First-principles data

CdLi2SiS4 (No. 82) by HSE06@PBE => calculated smallest direct gap 4.264 eV; vs lab value: CdLi2SiS4 (orthorhombic, Pmn21): band gap = 3.76 eV
Al3Y2N5 (No. 166) by revPBE => calculated smallest direct gap 1.604 eV
GeSi2O6 (No. 21), 12 GPa by DFT-PBEsol => calculated smallest direct gap 4.804 eV
WS2, sheet by PBEsol+SOC => calculated smallest direct gap 1.669 eV
CuAu-ordered In0.5Ga0.5P, under biaxial strain of +2% in the (001) plane, other dimensions fixed by GW (G0W0 from PBE) => calculated smallest direct gap 1.069 eV; vs lab value: unstrained In0.5Ga0.5P (alloy, F-43m): band gap = 1.9 eV (298 K, direct, random alloy (disordered Ga/In))
dipotassium hexafluoronickelate (No. 225) by DFT-PBEsol => calculated smallest direct gap 1.690 eV
ZnMg2O3 (No. 71) by WC => calculated smallest direct gap 3.491 eV
ScCsSeTe (No. 25) by DFT-PBEsol => calculated smallest direct gap 1.524 eV